Hf₃Ti (P-6m2, no. 187), slab: large
functional: r2SCAN
remark: −0.12 eV and −0.41 eV on other faces
E_ads(Cl) − E_ads(OH) (r²SCAN): -0.13 eV